Computed values

compound	case	functional	remark	result
Si(001)-2×1 surface without adsorbates	band of the rock of SiH3 bonded to Si (2 modes per cell) at the reacting site after the step SiH4(g) → SiH3* + H* (at the two atoms of one dimer (bare Si and bare Si)), cell area 2.4 nm²	r²SCAN+rVV10	not checked against measurements; the product may have lower forms	IIR per cell (E ⊥ surface) 1.2 km/mol
added argon atom in amorphous TiN	mean of the supercells, without zero-point correction	PBEsol on rescaled r²SCAN geometries	not checked against measurements; the glass itself settled at a site, which makes this unsure; a most stable site has a host atom moved to another place, and a lower one may have been missed; a site's energy may be too low, if the glass itself settled; a learned potential made the glass	solution energy at the most stable site per atom, from Ar gas 2.24 eV
(111) surface of iridium with 25% of its fcc hollows occupied by oxygen in a 2×2 superstructure	Cl atom (bonded to W, and to Ir of the surface; Cl-W 2.58 Å, Cl-surface Ir 2.40 Å) of intact adsorbed WOCl4, at a coverage of 0.98/nm²	r²SCAN on r²SCAN+rVV10 geometries	partly dissociated, with a bond stretched by over 18%; at best metastable, as a reacted form is lower; a bond of the surface opens	Bader charge on Cl in the ground state -0.45 e; Bader charge of Cl with the core hole (hole charge included) 0.02 e; Bader electron gain ΔN of the adsorbate in response to core ionization (overestimates the transferred charge) 0.60
extra cobalt atom in compacted amorphous SiO2	net charge 0, mean of the cells	HSE06 on r²SCAN geometries	not checked against measurements; the glass is a bond-switching model; an electronic state is unsure	energy barrier to migrate 10 Å from the most stable site 1.92 eV